Computed values

| compound | case | method | remark | result |
|---|---|---|---|---|
| dissociation of adsorbed SiClI into adsorbed SiI and Cl on the Ni/Si-terminated NiSi(111) surface | - | harmonic transition-state theory on rev-vdW-DF2 | this method missed its lab check on barriers; the surface itself rearranges; a bond is so stretched that an adsorbate may be little more than its pieces; no saddle, as the path falls straight to the products; further bonds break past the saddle | log10 of the forward rate constant in s⁻¹ (200 °C) 10.7; log10 of the forward rate constant in s⁻¹ (300 °C) 11.0; log10 of the forward rate constant in s⁻¹ (400 °C) 11.2 |
| IrF₅_ad → IrF₄_ad + F_ad on IrSi (011) (Si-terminated, axes b < a < c) | - | harmonic transition-state theory on RPBE//rev-vdW-DF2 | - | log10 of the forward rate constant in s⁻¹ (200 °C) 11.7; log10 of the forward rate constant in s⁻¹ (300 °C) 12.0; log10 of the forward rate constant in s⁻¹ (400 °C) 12.1; log10 of the backward rate constant in s⁻¹ (300 °C, per site at unit coverages) -5.2 |
| CH₃CH₂I* → CH₂CH₂I* + H* on Ru(0001) precovered with 5.9 CH₃/nm² | 1.02 nm² cell | harmonic transition-state theory on r2SCAN+rVV10//rev-vdW-DF2 | the same calculation in rev-vdW-DF2 missed its lab check on clean surfaces' barriers; the saddle is mainly another motion than the bond's breaking; further bonds break past the saddle | log10 of the forward rate constant in s⁻¹ (200 °C) 11.8; log10 of the forward rate constant in s⁻¹ (300 °C) 11.8; log10 of the forward rate constant in s⁻¹ (400 °C) 11.9 |
| reaction of adsorbed MoBr with adsorbed H to give adsorbed Mo and adsorbed HBr on the (111) surface of molybdenum | - | harmonic transition-state theory on r2SCAN+rVV10//rev-vdW-DF2 | the same calculation in rev-vdW-DF2 missed its lab check on barriers; probably too high; no saddle, and the path may rise further | log10 of the forward rate constant in s⁻¹ (200 °C, per site at unit coverages) -16.2; log10 of the forward rate constant in s⁻¹ (300 °C, per site at unit coverages) -10.9; log10 of the forward rate constant in s⁻¹ (400 °C, per site at unit coverages) -7.1 |
| the reaction NbBr5* + SiH3* → NbBr4* + SiH3Br* on Si-terminated NbSi2(10-12) | - | harmonic transition-state theory on optB88-vdW//rev-vdW-DF2 | the same calculation in rev-vdW-DF2 missed its lab check on barriers; the surface itself rearranges; the barrier may be too low, as DFT didn't follow the whole path | log10 of the forward rate constant in s⁻¹ (200 °C, per site at unit coverages) 2.1; log10 of the forward rate constant in s⁻¹ (300 °C, per site at unit coverages) 4.0; log10 of the forward rate constant in s⁻¹ (400 °C, per site at unit coverages) 5.3; log10 of the backward rate constant in s⁻¹ (300 °C, per site at unit coverages) 2.6 |
| reaction Al(CH3CH(CH2)CH3)(iPr-amd)* → Al(iPr-amd)* + CH3CH(CH2)CH3* on Al-terminated θ-CuAl2(001) | iPr-amd: N,N'-diisopropylacetamidinate | harmonic transition-state theory on RPBE//rev-vdW-DF2 | the saddle has no imaginary mode on a rigid slab | log10 of the forward rate constant in s⁻¹ (200 °C) 3.5; log10 of the forward rate constant in s⁻¹ (300 °C) 5.2; log10 of the forward rate constant in s⁻¹ (400 °C) 6.3; log10 of the backward rate constant in s⁻¹ (300 °C, per site at unit coverages) 5.2 |
| reaction SiIN(CH3)2* → SiN(CH3)2* + I* on Si-terminated ZrSi2(021) (axes c < a < b) | - | harmonic transition-state theory on optB88-vdW//rev-vdW-DF2 | the same calculation in rev-vdW-DF2 missed its lab check on barriers | log10 of the forward rate constant in s⁻¹ (200 °C) 10.5; log10 of the forward rate constant in s⁻¹ (300 °C) 10.9; log10 of the forward rate constant in s⁻¹ (400 °C) 11.1; log10 of the backward rate constant in s⁻¹ (300 °C, per site at unit coverages) 3.6 |
| reaction Hf(N(CH3)2)3(NH2)* → Hf(N(CH3)2)2(NH2)* + N(CH3)2* on Hf/N-terminated HfN(100) | - | harmonic transition-state theory on optB88-vdW//rev-vdW-DF2 | the same calculation in rev-vdW-DF2 missed its lab check on barriers | log10 of the forward rate constant in s⁻¹ (200 °C) 0.8; log10 of the forward rate constant in s⁻¹ (300 °C) 3.0; log10 of the forward rate constant in s⁻¹ (400 °C) 4.6 |
| hydrogen loss from adsorbed CH₂NCH₂ (CH₂NCH₂* → CH₂NCH* + H*) on the Mo/Si-terminated (110) slab of tetragonal MoSi₂ | - | harmonic transition-state theory on optB88-vdW//rev-vdW-DF2 | the same calculation in rev-vdW-DF2 missed its lab check on barriers | log10 of the forward rate constant in s⁻¹ (200 °C) 8.3; log10 of the forward rate constant in s⁻¹ (300 °C) 9.2; log10 of the forward rate constant in s⁻¹ (400 °C) 9.8; log10 of the backward rate constant in s⁻¹ (300 °C, per site at unit coverages) 8.7 |
| bond cleavage in Ta(NH)Br* yielding Ta(NH)* + Br* on ε-TaN(10-11) terminated by N atoms | - | harmonic transition-state theory on rev-vdW-DF2 | this method missed its lab check on barriers | log10 of the forward rate constant in s⁻¹ (200 °C) 7.5; log10 of the forward rate constant in s⁻¹ (300 °C) 8.3; log10 of the forward rate constant in s⁻¹ (400 °C) 8.9; log10 of the backward rate constant in s⁻¹ (300 °C, per site at unit coverages) 9.7 |
| dissociation of adsorbed CH₂CHCH into adsorbed CHCHCH and H on the Al/Ni-terminated NiAl(110) surface | - | harmonic transition-state theory on r2SCAN+rVV10//rev-vdW-DF2 | the same calculation in rev-vdW-DF2 missed its lab check on barriers | log10 of the forward rate constant in s⁻¹ (200 °C) 7.2; log10 of the forward rate constant in s⁻¹ (300 °C) 8.3; log10 of the forward rate constant in s⁻¹ (400 °C) 9.1; log10 of the backward rate constant in s⁻¹ (300 °C, per site at unit coverages) 6.5 |
| the reaction OSiO* → SiO* + O* on Al/Ir-terminated IrAl(110) | - | harmonic transition-state theory on RPBE//rev-vdW-DF2 | - | log10 of the forward rate constant in s⁻¹ (200 °C) -3.5; log10 of the forward rate constant in s⁻¹ (300 °C) -0.6; log10 of the forward rate constant in s⁻¹ (400 °C) 1.5 |
| reaction Rh(hfac)* → Rh(CF3C(O)CC(CF3)O)* + H* on Rh(111) | hfac: hexafluoroacetylacetonate | harmonic transition-state theory on r2SCAN+rVV10//rev-vdW-DF2 | the same calculation in rev-vdW-DF2 missed its lab check on barriers; the slab's lower magnetic state isn't used | log10 of the forward rate constant in s⁻¹ (200 °C) 3.2; log10 of the forward rate constant in s⁻¹ (300 °C) 4.9; log10 of the forward rate constant in s⁻¹ (400 °C) 6.2; log10 of the backward rate constant in s⁻¹ (300 °C, per site at unit coverages) 2.4 |
| ring-opening of surface-bound cyclo[C(C)CCHCHCH] into CCHCHCHCC* on the aluminum/scandium-terminated (111) facet of Al₃Sc | - | harmonic transition-state theory on r2SCAN+rVV10//rev-vdW-DF2 | the same calculation in rev-vdW-DF2 missed its lab check on barriers | log10 of the forward rate constant in s⁻¹ (200 °C) 5.0; log10 of the forward rate constant in s⁻¹ (300 °C) 6.6; log10 of the forward rate constant in s⁻¹ (400 °C) 7.7; log10 of the backward rate constant in s⁻¹ (300 °C) 10.8 |
| surface reaction cyclo[C(CHCH₂)CHCHCHCH]* → cyclo[C(CHCH)CHCHCHCH]* + H* over the Al-terminated (100) plane of RuAl | - | harmonic transition-state theory on optB88-vdW//rev-vdW-DF2 | the same calculation in rev-vdW-DF2 missed its lab check on barriers | log10 of the forward rate constant in s⁻¹ (200 °C) -0.3; log10 of the forward rate constant in s⁻¹ (300 °C) 2.1; log10 of the forward rate constant in s⁻¹ (400 °C) 3.8; log10 of the backward rate constant in s⁻¹ (300 °C, per site at unit coverages) 6.1 |
| (CH₃)₃CNH₂(ads) → (CH₃)₃CNH(ads) + H(ads) on Si-terminated tetragonal WSi₂(112) | - | harmonic transition-state theory on rev-vdW-DF2 | this method missed its lab check on barriers | log10 of the forward rate constant in s⁻¹ (200 °C) 4.4; log10 of the forward rate constant in s⁻¹ (300 °C) 5.9; log10 of the forward rate constant in s⁻¹ (400 °C) 7.0; log10 of the backward rate constant in s⁻¹ (300 °C, per site at unit coverages) 0.3; log10 of the reaction probability per collision from the gas (300 °C) -0.2 |
| reaction Ir(Me-amd)(CO)* → Ir(CO)* + Me-amd* on Ir(111) | Me-amd: N,N'-dimethylacetamidinate | harmonic transition-state theory on RPBE//rev-vdW-DF2 | - | log10 of the forward rate constant in s⁻¹ (200 °C) 12.7; log10 of the forward rate constant in s⁻¹ (300 °C) 12.8; log10 of the forward rate constant in s⁻¹ (400 °C) 12.9; log10 of the backward rate constant in s⁻¹ (300 °C, per site at unit coverages) 10.4 |
| CH₂CC_ad → CHCC_ad + H_ad on TiSi₂(021) (C49 phase, Si termination, axes b > c > a) | - | harmonic transition-state theory on optB88-vdW//rev-vdW-DF2 | the same calculation in rev-vdW-DF2 missed its lab check on barriers | log10 of the forward rate constant in s⁻¹ (200 °C) 4.2; log10 of the forward rate constant in s⁻¹ (300 °C) 5.7; log10 of the forward rate constant in s⁻¹ (400 °C) 6.8; log10 of the backward rate constant in s⁻¹ (300 °C, per site at unit coverages) 3.5 |
| surface reaction TiCl₄* + AlCl₃* → AlCl₄* + TiCl₃* on the Al-terminated γ-TiAl(110) surface | - | harmonic transition-state theory on RPBE//rev-vdW-DF2 | close to its periodic image, so may depend on the cell's size | log10 of the forward rate constant in s⁻¹ (200 °C, per site at unit coverages) 0.1; log10 of the forward rate constant in s⁻¹ (300 °C, per site at unit coverages) 2.3; log10 of the forward rate constant in s⁻¹ (400 °C, per site at unit coverages) 3.8 |
| the reaction Al(N(CH3)3)* → Al* + N(CH3)3* on Co(0001) | - | harmonic transition-state theory on rev-vdW-DF2 | this method missed its lab check on barriers | log10 of the forward rate constant in s⁻¹ (200 °C) 4.1; log10 of the forward rate constant in s⁻¹ (300 °C) 5.7; log10 of the forward rate constant in s⁻¹ (400 °C) 6.9; log10 of the backward rate constant in s⁻¹ (300 °C, per site at unit coverages) 9.0 |
| surface reaction TaCl₅* + AlCl₃* ⟶ AlCl₄* + TaCl₄* on the Al-terminated Al₃Ta(110) slab | - | harmonic transition-state theory on RPBE//rev-vdW-DF2 | close to its periodic image, so may depend on the cell's size; the barrier may be too low, as DFT didn't follow the whole path | log10 of the forward rate constant in s⁻¹ (200 °C, per site at unit coverages) 1.9; log10 of the forward rate constant in s⁻¹ (300 °C, per site at unit coverages) 3.7; log10 of the forward rate constant in s⁻¹ (400 °C, per site at unit coverages) 4.9 |
| dissociation of adsorbed OSiO into adsorbed SiO and O on the Al/Co-terminated CoAl(110) surface | - | harmonic transition-state theory on r2SCAN+rVV10//rev-vdW-DF2 | the same calculation in rev-vdW-DF2 missed its lab check on barriers; the slab's lower magnetic state isn't used | log10 of the forward rate constant in s⁻¹ (200 °C) 10.0; log10 of the forward rate constant in s⁻¹ (300 °C) 10.5; log10 of the forward rate constant in s⁻¹ (400 °C) 10.9; log10 of the backward rate constant in s⁻¹ (300 °C, per site at unit coverages) 10.5 |
| reaction TaCp(CO)2* → TaCp(CO)* + CO* on Si-terminated TaSi2(10-12) | - | harmonic transition-state theory on optB88-vdW//rev-vdW-DF2 | the same calculation in rev-vdW-DF2 missed its lab check on barriers; the surface itself rearranges; the barrier may be too low, as DFT didn't follow the whole path | log10 of the forward rate constant in s⁻¹ (200 °C) 7.2; log10 of the forward rate constant in s⁻¹ (300 °C) 8.3; log10 of the forward rate constant in s⁻¹ (400 °C) 9.1; log10 of the backward rate constant in s⁻¹ (300 °C, per site at unit coverages) 3.8 |
| Ti(HN(CH₃)₂)(NH₂)* → Ti(NH₂)* + HN(CH₃)₂* on the N/Ti-terminated TiN(100) surface | - | harmonic transition-state theory on optB88-vdW//rev-vdW-DF2 | the same calculation in rev-vdW-DF2 missed its lab check on barriers | log10 of the forward rate constant in s⁻¹ (200 °C) 2.7; log10 of the forward rate constant in s⁻¹ (300 °C) 4.4; log10 of the forward rate constant in s⁻¹ (400 °C) 5.6; log10 of the backward rate constant in s⁻¹ (300 °C, per site at unit coverages) 8.2 |